Simulation summary

Formula	Symmetry	Functional	net magnetization [μB per atom]
quartz-type germanium oxide	-	r²SCAN+rVV10	0.00
Cs₂PdF₆	P3̄m1	r²SCAN+rVV10	0.00